{"compound": "CoAl", "space_group": "Pm-3m", "system": "randomly placed Al atoms on Co sites, 11.8 per 100 lattice sites, or 24% of the Co sites, begun with parallel moments, atoms at rest, averaged over directions", "method": "LDA + Kubo-Greenwood on PBEsol geometries", "remark": "functionals differ widely on it", "residual resistivity ρ_↑ of the spin channel parallel to the initial magnetic moments [uOhm cm]": 160, "residual electrical resistivity of the down-spin subband alone (initial moments taken as spin up) [uOhm cm]": 230}
{"compound": "a single Ni adatom at an A step (with a square microfacet) of Al(111)", "method": "r2SCAN+rVV10", "remark": "this method missed its lab check on metal adatoms; the adatom is metastable, as it's lower once it enters or rearranges the surface", "adsorption energy of the adatom attached to the step from the lower terrace, free-atom reference (negative = bound) [eV]": -5.150}
{"compound": "boron nitride", "space_group": "F-43m", "system": "Mn interstitial defect (Mn_i)", "method": "DD-RSH-CAM", "nearest-neighbor Mn-B distance (charge state +2) [angstrom]": 1.79, "nearest-neighbor Mn-B distance (charge state +1) [angstrom]": 1.78, "nearest-neighbor Mn-B distance (charge state -1) [angstrom]": 1.81}
{"compound": "reaction HI* → H* + I* on Rh(111) precovered with 1.9 (MeCp) per nm²", "system": "supercell area of 1.57 nm²", "method": "rev-vdW-DF2", "remark": "this method missed its lab check on clean surfaces' barriers; any barrier to entering the layer is left out; the saddle is mainly another motion than the bond's breaking", "apparent activation energy relative to the gas-phase reactant [eV]": -0.64}
{"compound": "fluorinated α-Al2O3(0001) (15.3 bridging F/nm²) after adsorption of 5.8 HF/nm²", "system": "1.37 nm² supercell", "method": "r2SCAN+rVV10", "remark": "a rebuilt layer, which a real surface needn't reach", "valence band maximum of the slab's upper half relative to vacuum [eV]": -7.80, "lowest unoccupied state in the upper half of the slab, referenced to the vacuum level [eV]": -1.21}
{"compound": "the aqueous cleavage of the Si-Ge bond of Si(GeH3)(SiH3)(OH)-GeH3 (a cluster model of SiGe) by HF2⁻", "system": "3 further explicit waters, etchant at 1 mol/L, associative path", "method": "ωB97M-V/C-PCM//B3LYP-D4", "remark": "this method missed its lab check; ωB97M-V's barriers for Ge and SiGe are far above those from measured etch rates", "overall free-energy barrier ΔG‡ (25 °C, largest climb from the reactants or any earlier minimum) [kJ mol⁻¹]": 55.4, "decadic logarithm of the Eyring–Polanyi rate per bond in s⁻¹ at 25 °C with etchant at 1 mol dm⁻³": 3.1}
{"compound": "substrate-free film of 6 cation layers cut parallel to (0001) from a wurtzite-type ZnO crystal (P63mc)", "system": "2×2 supercell, 3 Cl⁻ adsorbed on the positive surface and as many H⁺ on the negative surface per 36 Å² cell", "method": "r2SCAN+rVV10", "remark": "not checked against measurements", "mean M–(μ_2-Cl) bond distance on the face with positive bound charge [angstrom]": 2.39, "avg. Bader charge of Cl (CN = 2, +P surface) [e]": -0.52, "mean M–(μ_4-O) bond distance on the face with positive bound charge [angstrom]": 2.00, "avg. Bader charge of O (CN = 4, +P surface) [e]": -1.24}
{"compound": "RuTi intermetallic", "space_group": "Pm-3m", "system": "vacancy-assisted In migration, Ti sublattice, paired with V_Ti, rich limits at the elemental references or the onset of spontaneous vacancy formation, other compounds not considered", "method": "optB86b-vdW on r2SCAN geometries", "remark": "the same calculation in r2SCAN missed its lab check; an upper bound; diffusion in real samples may be far faster", "Q with thermal equilibrium vacancies (Ru-rich limit) [eV]": 4.59, "Q with thermal equilibrium vacancies (Ti-rich limit) [eV]": 6.12}
{"compound": "Ta at the coincidence interface of Cu(001) with TiN(001)", "system": "one solute atom per 0.83 nm², matched at 13:9 surface cells, rotated by 33.7°, TiN strained by 1.5% and 1.5%", "method": "r2SCAN", "remark": "not checked against measurements; an idealized interface, with no sites tried inside the TiN", "free-surface segregation energy of a substitutional solute in bulk copper, segregated to the TiN fracture surface (negative if bound) [eV]": 2.91}
{"compound": "manganese cluster (n = 4) on a bare WC(0001) substrate with an tungsten-terminated surface", "system": "not reacted with the substrate", "method": "r2SCAN+rVV10", "remark": "this method missed its lab check", "energy difference between heaped or upright and flat-lying structures (former minus latter) [eV]": 1.16}
{"compound": "perovskite SrZrO3 with 1 Ga for Zr and 1 Ta for Zr in 8 formula units", "system": "lowest arrangement found, stress-free, space group P-1, pseudocubic axes a ≤ b ≤ c", "method": "PBEsol on r2SCAN+rVV10 geometries", "remark": "not checked against measurements", "avg. Ta Born effective charge (BEC, aa component) [e]": 7.10, "average Z*bb(Ta) [e]": 7.20, "mean cc component of the Born effective charge tensor of Ta [e]": 6.44, "avg. Ga Born effective charge (BEC, aa component) [e]": 3.86, "average Z*bb(Ga) [e]": 3.90, "mean cc component of the Born effective charge tensor of Ga [e]": 4.14}
{"compound": "all-amorphous Al2O3-on-InGa3Zn2O8 stack", "system": "O atom (bonded to 1 H at 0.97 Å, 1 Ga at 1.95 Å and 2 Zn at 2.02 to 2.10 Å; bonded to the added H; 2.4 Å into the amorphous InGa3Zn2O8 from the interface) at W on Ga's site with added H (charge +4; 2.5 Å into the amorphous InGa3Zn2O8 from the interface) in a stack", "method": "HSE06 ΔSCF", "remark": "atoms' shifts narrowly missed their lab check; one small model of the interface; includes a wider rearrangement of the stack; an unsure alignment; a lower structure may be missing", "O 1s BE shift vs. the same atom without the defect [eV]": 3.25}
{"compound": "reaction Hf(N(CH3)2)4* → Hf(N(CH3)2)3* + N(CH3)2* on Si-terminated HfSi(210) (axes b < c < a)", "method": "harmonic transition-state theory on r2SCAN+rVV10//rev-vdW-DF2", "remark": "the same calculation in rev-vdW-DF2 missed its lab check on barriers", "200 °C forward rate constant, log10(k/s⁻¹)": 8.0, "300 °C forward rate constant, log10(k/s⁻¹)": 8.9, "400 °C forward rate constant, log10(k/s⁻¹)": 9.5, "common logarithm of the rate constant of the back reaction in s⁻¹ per site, at 300 °C and unit coverages": 2.5, "log10 γ at 300 °C, γ = reaction probability per gas-surface collision": 0.0}
{"compound": "ordered In0.5Al0.5P", "space_group": "P-4m2", "system": "In-site Sr (Sr_In)", "method": "r2SCAN", "unpaired electron count at charge 0": 1, "unpaired electron count at charge -1": 0.0}
{"compound": "reaction SiHCl3* → SiHCl2* + Cl* on Ru/Si-terminated CsCl-type RuSi(110) with 2.1 trimethylenemethane (tmm) per nm² preadsorbed", "system": "0.97 nm² cell, tmm: trimethylenemethane", "method": "RPBE//rev-vdW-DF2", "remark": "it may split as it lands; the reactant is unbound in this method, so this means little", "energy barrier for the surface reaction from the adsorbed initial state [eV]": 1.09}
{"compound": "non-crystalline In–Ga–Zn oxide with [In]:[Ga]:[Zn] = 3:2:1", "system": "O atom (bonded to 3 In; to 4 In without the defect; 3.14 Å from the defect) at interstitial H (charge -1; as a hydroxyl; nearest metals Ga at 2.5 Å, Ga at 2.6 Å, Ga at 2.6 Å, In at 2.8 Å and In at 2.8 Å)", "method": "r2SCAN", "remark": "such values missed their lab check; a learned potential made the glass; it may ionize in a larger cell; metals trap two of the electrons, and in HSE06 such forms are almost never as stable as charge +1; includes a lasting rearrangement of the glass", "nuclear quadrupole coupling constant C_Q of ¹⁷O [MHz]": 3.54, "EFG asymmetry parameter η": 0.87}
{"compound": "romarchite (tin(II) oxide)", "system": "pair made of O-site F and Sn-site In (F_O–In_Sn), charge 0, atom: In with 3 O at 2.30 to 2.44 Å and 1 F at 2.51 Å, part of the defect", "method": "PBEsol ΔSCF on r2SCAN geometries", "remark": "such values missed their lab check, which had only other elements", "In 3d BE shift referenced to the indium-on-tin defect with charge -1 [eV]": 0.35}
{"compound": "palladium", "space_group": "Fm-3m", "system": "under (111)[-1-12] shear, all other stress components relaxed", "method": "r2SCAN", "remark": "a lower, probably false magnetic state was set aside; past the first instability in r2SCAN", "Cauchy shear stress at 23.6% shear strain [GPa]": 6.36, "Cauchy shear stress at 24.5% shear strain [GPa]": 6.42, "Cauchy shear stress at 25.4% shear strain [GPa]": 6.47, "Cauchy shear stress at 26.2% shear strain [GPa]": 6.49, "Cauchy shear stress at 28% shear strain [GPa]": 6.47, "Cauchy shear stress at 31.5% shear strain [GPa]": 6.27}
{"compound": "4H-carborundum", "system": "pair made of C-site P and Si-site P (P_C–P_Si), hk configuration, C(h) and Si(k) sites, total magnetic moment 0 μ_B for q = +2 and 1 μ_B for q = +1", "method": "DD-r2SCAN", "remark": "one charge is never the lowest (negative U); the pair isn't bound at some charges", "(+2/+1) level relative to the valence band maximum [eV]": 2.59, "(+2/+1) level's depth below the conduction band minimum [eV]": 0.91}
{"compound": "an extra Ni atom in amorphous WO3", "system": "charge +2, mean over cells", "method": "PBEsol on r2SCAN geometries", "remark": "not checked against measurements; a learned potential made the glass", "overall barrier to travel 10 Å from the most stable position [eV]": 1.85}
{"compound": "substitutional antimony on an nickel site in a-Ni55W45", "system": "site average", "method": "PBEsol on r2SCAN geometries", "remark": "the same calculation in r2SCAN missed its lab check; a learned potential made the glass; only 2 sites gave a value; sites were chosen for an easy hop of the host's atom", "activation energy offset from nickel self-diffusion by vacancy hopping (migration energy difference minus vacancy binding energy) [eV]": -0.62}
{"compound": "fluorinated m-HfO2(-111) at a coverage of 18.3 F atoms nm⁻²", "system": "Zr atom (bonded to 4 Cl, and to 3 F of the surface) of intact adsorbed ZrCl4, θ = 0.76 nm⁻²", "method": "PBEsol ΔSCF on r2SCAN+rVV10 geometries", "remark": "not checked against measurements; the surface is metastable, as it has a lower form; partly dissociated, with a bond stretched by over 18%; less sure for a transition metal in a compound", "ΔEB(Zr 3d5/2) relative to Zr bound to 4 Cl in ZrCl4(g) [eV]": -0.56}
{"compound": "amorphous Ti72Si18C10 (a-Ti72Si18C10)", "system": "melt-quench model", "method": "PBEsol", "remark": "a learned potential made the glass", "volumetric mass density [g/cm^3]": 4.53}
{"compound": "SiHMe3 adsorbed on fluorinated rutile TiO2(110), with 5.2 terminal F and 5.2 bridging F per nm²", "system": "not dissociated, surface concentration 0.87E14 cm-2", "method": "rev-vdW-DF2//r2SCAN+rVV10", "remark": "not checked against measurements; depends on the slab's thickness; the surface is metastable, as it has a lower form; at best metastable, as a reacted form is lower in r2SCAN+rVV10", "Ead (negative values indicate attraction to the surface) [eV]": -0.27}